Computed values

alpha-gallium nitride, complex of a Mg atom occupying a Ga lattice site and a vacant Ga site (MgGa–VGa), total magnetization (μB): 2 for q = 0, 3 for q = -1, metastable minimum for q = 0 by DD-r2SCAN (remark: may be a broken-symmetry spin state; the spin is unsure) → mass-weighted atomic displacement between the relaxed 0 and -1 charge states 1.82 amu^½ Å, max. atomic displacement, 0/-1 0.17 Å